Computed values

the reaction RuF5* → RuF4* + F* on Ru/Si-terminated CsCl-type RuSi(110) precovered with 3.1 N(CH3)2 per nm², 0.97 nm² cell by harmonic transition-state theory on rev-vdW-DF2 (remark: this method missed its lab check on clean surfaces' barriers; the saddle has no imaginary mode on a rigid slab; may be too fast, as any rise to the separated fragments isn't counted) -> log10 of the reaction probability per collision from the gas (300 °C, if the layer doesn't block it) 0.0
otherwise H-covered Ge(001) with a (2×1) reconstruction, reaction SiH2CH3* + H* → SiH2* + CH4(g) (elimination from an adsorbed fragment; the group's CH3 leaves with the other site's H) at neighbouring atoms of two dimers in one row (Ge-SiH2CH3 and Ge-H), 2.56 nm² cell by HSE06-D3(BJ)//r2SCAN+rVV10 (remark: not checked against measurements) -> reaction energy (to the separated products, at the best site found) 0.88 eV
m-ZrO2 (space group P21/c) with substitutional Sc at 6.25% of cation sites and Cl at 3.12% of anion sites, stress-free, one quasi-random Zr30Sc2O62Cl2 cell by HSE06 on r2SCAN+rVV10 geometries (remark: not checked against measurements) -> calculated band gap (counting any defect levels) 5.2 eV
reaction Ni(iPr-dad)2* → Ni(CH3CH(CH3)NCHCHNC(CH3)CH3)(iPr-dad)* + H* on Ni/Si-terminated NiSi(111) precovered with 3.9 I per nm², 1.54 nm² cell, iPr-dad: 1,4-diisopropyl-1,4-diazabutadiene by optB88-vdW//rev-vdW-DF2 (remark: the same calculation in rev-vdW-DF2 missed its lab check on clean surfaces' barriers; any barrier to entering the layer is left out) -> energy of the transition state relative to the gas-phase reactant -0.92 eV
oxygen vacancy with 2 incorporated hydrogen atoms near the interface of amorphous La2O3 on amorphous SiO2, 1.8 Å into the amorphous La2O3 from interface 1 by r²SCAN (remark: one site in one model; the passivant doesn't stay bonded at the defect; the defect moves or rebonds away from this site; includes a wider rearrangement of the stack; an unsure charge correction; its depth differs with its charge; the same calculation in HSE06 missed its lab check) -> transition level above valence band of amorphous La2O3 (+4/+2) 2.06 eV
hydroxylated hexagonal La2O3(0001), with 10.0 OH per nm², reaction O-H* + O-ZrCl3* → (O)2ZrCl2* + HCl (later ligand exchange; following O-H* + ZrCl4 → O-ZrCl3* + HCl; the grafted Zr is bonded to one O and two OH of the surface), 1.20 nm² cell by r2SCAN+rVV10 (remark: may be largely strain; other bonds change too) -> zero-point correction to the reaction energy (to the separated products) -0.16 eV
the reaction NiCl2* → NiCl* + Cl* on Al/Ni-terminated NiAl(110) precovered with 12.8 H per nm², 0.94 nm² cell by r2SCAN+rVV10//rev-vdW-DF2 (remark: this method puts whole depositions too far uphill; the layer rearranges into a higher form than its reference, and a lower one may exist) -> reaction energy (each species adsorbed separately) -0.22 eV
reaction Ru(hfac)2(CO)2* + O* → Ru(hfac)2(CO)* + CO2* on Ru(0001), hfac: hexafluoroacetylacetonate by harmonic transition-state theory on optB88-vdW//rev-vdW-DF2 (remark: the same calculation in rev-vdW-DF2 missed its lab check on barriers; a lower path, on which other bonds change too, may exist) -> log10 of the forward rate constant in s⁻¹ (200 °C, per site at unit coverages) -8.1, log10 of the forward rate constant in s⁻¹ (300 °C, per site at unit coverages) -4.4, log10 of the forward rate constant in s⁻¹ (400 °C, per site at unit coverages) -1.8, log10 of the backward rate constant in s⁻¹ (300 °C, per site at unit coverages) -4.5
non-crystalline In–Ga–Zn oxide with [In]:[Ga]:[Zn] = 1:1:2, O atom (bonded to 2 In and 1 Zn at 1.97 to 2.16 Å), defect-free, quenched sample 8 by r²SCAN (remark: such values missed their lab check; a learned potential made the glass) -> quadrupole coupling C_Q of ¹⁷O 3.78 MHz, field-gradient asymmetry η 0.78
amorphous In-Ga oxide (In:Ga = 1:5), In atom (bonded to 6 O; 2.95 Å from the defect) at interstitial H (charge +1; as a hydroxyl; nearest metals Ga at 2.3 Å, Ga at 2.5 Å, Ga at 2.7 Å, In at 2.9 Å and In at 3.1 Å) by HSE06 on r2SCAN geometries (remark: such values missed their lab check, which had only other elements; a learned potential made the glass) -> quadrupole coupling C_Q of ¹¹⁵In -140 MHz
(001) facet of monoclinic HfO2 hydroxylated to 7.6 bridging OH sites per nm², band of the symmetric Mo-O stretch of O bonded to two Hf and Mo (one mode per cell) at the reacting site after the step O-H* + O-MoO2Cl* → (O)2MoO2* + HCl (earlier: MoO2Cl2 binds at O-H and loses Cl as HCl), 1.1 nm² cell by r2SCAN+rVV10 (remark: such values missed their lab check in r2SCAN+rVV10; the product may have lower forms) -> harmonic wavenumber 701 cm-1
amorphous InGaO_x (In/Ga = 3/1), In atom (bonded to 6 O at 2.10 to 2.27 Å), defect-free, quenched sample 6 by r²SCAN (remark: such values missed their lab check, which had only other elements; a learned potential made the glass) -> quadrupole coupling C_Q of ¹¹⁵In 189 MHz, field-gradient asymmetry η 0.57
the reaction MoCp(CO)2(NO)* + H* → Mo(CO)2(NO)* + CpH* on Mo(321) precovered with 10.8 H per nm², 1.67 nm² cell by RPBE//rev-vdW-DF2 (remark: an adsorbed state may be short-lived; the layer rearranges into a higher form than its reference, and a lower one may exist; only an estimate, as no saddle converged; further bonds break past the saddle) -> activation barrier from the separately adsorbed reactants 2.68 eV
BaTiO3(001) thin-film capacitor (polar tetragonal P4mm phase) with VN(001) electrodes at zero bias (short circuit), 16 cation planes thick, ending in TiO2 below and BaO above, rock-salt VN strained to fit the film, abrupt single-domain model by LDA on r2SCAN+rVV10 geometries (remark: not checked against measurements; carriers spilled into the film in r2SCAN+rVV10, so barriers and fields reflect a pinned band edge, not the interface; such voltages were far off in lab checks, mostly with the wrong sign) -> built-in voltage (top electron barrier minus bottom, at zero displacement field) -0.11 V
hydroxylated monoclinic ZrO2(001), with 7.5 bridging OH per nm², surface O atom (bonded to 2 Zr, and to Hf of the adsorbate; 0.3 Å below the adsorbate-free surface's top heavy atom) beside the adsorbed product of the step O-Hf(NEtMe)3* + H2O → O-Hf(NEtMe)2(OH)* + HNEtMe (earlier: Hf(NEtMe)4 binds at O-H and loses NEtMe as HNEtMe), coverage 0.93 per nm² by r2SCAN on r2SCAN+rVV10 geometries (remark: the product may have lower forms) -> Bader charge of O (ground state) -1.30 e, Bader charge of O (with the core hole, counting its charge) -0.80 e
adsorbate-free GaN(10-10), reaction Mg(C5H5)2(g) → MgC5H5* + C5H5* (dissociative adsorption; MgC5H5 goes to the N atom and C5H5 to the Ga atom) at two top atoms that face each other across a trough (bare Ga and bare N), 1.32 nm² cell by r2SCAN+rVV10 (remark: crowded by its periodic images; the saddle covers only a later part of the step) -> zero-point correction to the activation barrier (from the start of the path) -0.02 eV, zero-point correction to the transition-state energy (relative to the separated reactants) -0.03 eV